Computed values

Crystal & Symmetry & System & Theory & Remark & Result \\
\hline
In3Ga5P7Sb & Pm & - & PET-OMat-S (machine-learned potential) & - & mean atomic volume 23.9 A^3/atom \\
SrLaVO4 & Fmm2, No. 42 & - & PBEsol & doubtful: it relaxed to a cell whose proportions differ from the given one's by over 8% & density of states within about 0.4 eV of the Fermi energy 0.329 states/eV per atom; spin polarization near EF 58.72 %; largest atomic spin magnetic moment 1.304 μB; ΔE relative to Cmmm -4.79 meV atom⁻¹ \\
Mo2Ag2CoAl3 & P4mm, No. 99 & - & HSE06 & - & net magnetic moment μ 0.40 Bohr magnetons per atom \\
Co5Ni & Cmmm, No. 65 & under uniaxial strain of +1.6% in the [100] direction & HSEsol & - & mean atomic volume 10.9 A^3/atom \\
ordered TiW0.5Mo0.5Cr & C2/m, No. 12 & - & MACE-MPA-0 (machine-learned potential) & - & compression modulus 207 GPa \\
Y2InC & P63/mmc & - & r2SCAN & - & compression modulus 72 GPa \\
ordered PbSnAs0.5Sb1.5 & C2/m, No. 12 & - & r2SCAN & - & computed band gap 0.00 eV \\
TiNb3Co7Cu & R3m, No. 160 & - & LDA & doubtful: it includes the strain energy of another functional's geometry & enthalpy of formation -0.22 eV atom⁻¹ \\